hexagonal LaCu2Zn3 [P6/mmm, #191] by SevenNet-l3i5 (machine-learned potential) → GH 29.42 GPa, E_VRH 78.38 GPa, elastic stiffness c11 111.6 GPa, elastic stiffness c12 56.25 GPa, elastic stiffness c13 60.33 GPa, elastic stiffness c33 124.1 GPa
orthorhombic ZrSnO4 [Cmmm, #65] by evGW0@r2SCAN → calculated bandgap 4.21 eV
hexagonal ZrTiB4 [P6/mmm, #191] by DFT-PBEsol → N(E) within ~0.2 eV of EF 0.124 states/eV per atom, intraband plasma frequency ωp (isotropic average) 4.011 eV, basal-plane Drude plasma energy ħω_p 4.217 eV, Drude plasma frequency for light polarized along c 3.564 eV, ρ0λ averaged over transport directions 22.20 10⁻¹⁶ Ω m², bulk resistivity × MFP, basal plane 19.59 10⁻¹⁶ Ω m²
monoclinic CoSiP2 [C2, #5] by LAK → N(E) within ~0.4 eV of EF 0.478 states/eV per atom
trigonal Zr4CN3 [P-3m1, #164] by PET-OMat-S (machine-learned potential) (remark: without LO-TO splitting) → ω_max(Γ) 658 cm^-1
tetragonal Ti2WAl [P4/mmm, #123] by r2SCAN-L → V/N 16.1 Å^3/atom
cubic lithium thioantimonate [P-43m, #215], +1% (001) biaxial strain by DFT (LDA) (remark: doubtful) → average ε∞ 4.613, zero-frequency electronic refractive index (directional average) 2.148
Bi3SbSe2Te4 [R3m], -1.5% uniaxial strain along [1-100] by r2SCAN+D3(BJ) → V/N 32.1 Å^3/atom